Within r2SCAN+rVV10, Rb3ErAc2Se6 in C2/m, monoclinic is found to have an electron density-of-states effective mass of 1.1 m₀, an electron effective density of states (Nc) at room temperature of 3e+19 cm^-3, a splitting between the lowest and second-lowest conduction bands of 0.29 eV, a hole mass of 1.2 m₀, a density-of-states mass md* for holes of 2.0 m₀ and a valence band effective density of states Nv at room temperature of 7.2e+19 cm^-3.